crystal; space group; case; method; remark; result
molybdenum mononitride; No. 62; Mgᵢ defect; PBEsol on r2SCAN geometries; "not checked against measurements; the perfect host can distort, which makes this less sure"; solution energy (against bulk Mg) 7.28 eV
gaseous PtCp2; -; name: bis(cyclopentadienyl)platinum; binary-encounter-Bethe (BEB) theory on Hartree-Fock orbitals with an ωB97M-V threshold; not checked against measurements; "electron-impact ionization rate coefficient (Maxwellian electrons, kT = 2 eV) 1.8e-15 m³/s; electron-impact ionization rate coefficient (Maxwellian electrons, kT = 3 eV) 9.7e-15 m³/s; electron-impact ionization rate coefficient (Maxwellian electrons, kT = 5 eV) 4.8e-14 m³/s; electron-impact ionization rate coefficient (Maxwellian electrons, kT = 10 eV) 2.1e-13 m³/s"
CH₂CH₂OH(ads) on PhEt/Mo(110) (PhEt coverage 1.7 nm⁻²); -; 1.75 nm² cell, PhEt: ethylbenzene; rev-vdW-DF2; the search may have missed a lower arrangement of the layer; "shortest bond from adsorbate C to surface Mo 2.35 Å; shortest bond from adsorbate H to surface Mo 2.15 Å; shortest bond from adsorbate O to surface Mo 2.25 Å; longest C-H bond length within the adsorbate 1.13 Å; C-C bond length within the adsorbate 1.51 Å; C-O bond length within the adsorbate 1.48 Å"
zinc oxide; -; (S_O–V_O) defect complex, spin state with total moment 0 μB for defect charge +2 and 1 μB for defect charge +1, metastable form of the defect at charge +1; DD-r2SCAN; "one charge is never the lowest (negative U); such barriers missed their lab check, and real ones can be far lower"; classical capture barrier from the configuration-coordinate curves (hole capture at charge +1) 0.31 eV
gas-phase proton-transfer reaction Ta(OH)₃Cl₂ + H₂O → Ta(OH)₄Cl + HCl; -; -; ωB97X-D3(BJ); -; "activation entropy at 298 K and 1 bar (from separated reactants, singlet path) -150.5 J/(mol K); zero-point contribution to the activation enthalpy (from separated reactants, singlet path) -2.7 kJ/mol"
amorphous 3:2:1 indium-gallium-zinc oxide; -; "In atom (bonded to 4 O; to 5 O without the defect; 3.29 Å from the defect) at interstitial H (charge -1; as H on metal; nearest metals Zn at 1.7 Å, In at 2.0 Å, Ga at 3.0 Å, In at 3.3 Å and Zn at 3.4 Å)"; LAK on r2SCAN geometries; "such values missed their lab check, which had only other elements; a learned potential made the glass; usually not the lowest form at this charge; includes a lasting rearrangement of the glass"; quadrupole coupling C_Q of ¹¹⁵In 296 MHz
gaseous Hf(CH3S)F3; -; -; ωB97X-D3(BJ); -; dipole moment 1.84 D
non-crystalline In-Ga oxide of metal composition In:Ga = 1:1; -; "O atom (bonded to 1 In and 2 Ga; 3.07 Å from the defect) at an O vacancy holding one H (charge +1; as H on metal; the missing O was bonded to 2 In and 2 Ga; nearest metals Ga at 2.1 Å, In at 2.2 Å, Ga at 2.4 Å, In at 2.9 Å and In at 3.4 Å)"; r2SCAN meta-GGA; "such values missed their lab check; a learned potential made the glass; the structure isn't a minimum in HSE06"; "quadrupole coupling C_Q of ¹⁷O 5.10 MHz; field-gradient asymmetry η 0.21"
In₂O₃ (amorphous); -; In atom (bonded to 6 O at 2.09 to 2.43 Å), non-defective cell, melt-quench realization 5; r2SCAN meta-GGA; "such values missed their lab check, which had only other elements; a learned potential made the glass"; "quadrupole coupling C_Q of ¹¹⁵In -208 MHz; field-gradient asymmetry η 0.42"
Co substituting for Cu at the coincidence interface of Al-terminated θ-CuAl2(001) with Ti(0001); -; replacing one Cu atom 2.2 Å from the interface, one solute per 1.08 nm², 3:15 commensurate surface cells, twist angle 15°, in-plane strains of 0.1% and -3.6% in Ti; r2SCAN meta-GGA; "not checked against measurements; an idealized interface, with no sites tried inside the Ti; the partner has distorted; the host has moments that may be an artifact; the interface was relaxed in a higher electronic state"; segregation energy from a substitutional site in bulk CuAl2 (negative if bound) 0.13 eV
hafnium silicate; No. 141; (P_Si–Y_Hf) defect complex, charge +1, spin 1/2, about Cs symmetry, nucleus: Hf with 8 O at 2.05 to 2.27 Å, 2.25 Å from the atom with the most spin; HSE06 hybrid DFT; the isotropic part lacks core polarization; "principal ¹⁷⁷Hf hyperfine value (smallest in size) -10.2 MHz; principal ¹⁷⁷Hf hyperfine value (middle in size) -10.7 MHz; principal ¹⁷⁷Hf hyperfine value (largest in size) -12.1 MHz"
silicon carbide; No. 186; carbon on the silicon sublattice at the Si core of a basal 90° Shockley partial, 4H polytype, Burgers vector 1/3⟨1-100⟩, line along ⟨11-20⟩, glide plane (0001), core structure: glide set, with the single-period reconstruction, one defect per 12.3 Å of line; r2SCAN meta-GGA; -; "distance from C to its nearest atom (in the bulk, charge 0) 1.67 Å; Löwdin charge of C (in the bulk, charge 0) 0.11 e; relaxation volume (in the bulk, charge 0) -9.8 Å³"
α-cristobalite SiO2(101) with 4.9 single silanols per nm²; -; "band of the Si-O stretch of O bonded to Mo and Si (mixed with the Si-O stretch of OH bonded to Si; Mo-O stretch of O bonded to Mo and Si; one mode per cell) at the reacting site after the step O-MoCl4* + N2H4 → O-MoCl3(NHNH2)* + HCl (earlier: MoCl5 binds at O-H and loses Cl as HCl), 1.6 nm² cell"; r2SCAN+rVV10; "such values missed their lab check in r2SCAN+rVV10; the product may have lower forms"; "harmonic wavenumber 989 cm-1; harmonic wavenumber with D in place of H 987 cm-1"
niobium diboride; No. 191; Ag diffusion via vacancies, occupying the Nb lattice site, associated with a missing Nb atom; r2SCAN meta-GGA; -; "Bader charge of Ag (at the transition state) 0.10 e; magnetic moment of Ag (at the transition state) 0.03 μB; relaxation volume (at the transition state) 5.4 Å³; shortest Ag-B distance (at the transition state) 2.23 Å; shortest Ag-Nb distance (at the transition state) 2.65 Å"
amorphous phase of ZrO₂; -; reaction Zr-O + HBr → Zr-Br + H-O of one molecule with one Zr-O bond, local geometry of one site selected for a low transition state: Zr–O 1.96 Å, Zr–O–Zr 146°, 6 O nearest neighbours at the attacked Zr, 2 Zr at the leaving O; PBE0-D3(BJ) on r2SCAN+rVV10 geometries; a learned potential made the glass; "calculated gap of the cell at Γ (before the molecule comes) 6.01 eV; calculated gap of the cell at Γ (with the molecule beside it, before it reacts) 5.75 eV; calculated gap of the cell at Γ (at the transition state) 5.67 eV; calculated gap of the cell at Γ (in the product) 5.43 eV"
HZO; No. 7; (Ta_Hf–Hᵢ) defect complex, net magnetization 0 μB (q = -2), 1 μB (q = -3); HSE06 hybrid DFT; such energies were too low in their lab check; vertical photoionization energy (electron release from charge -3) 1.26 eV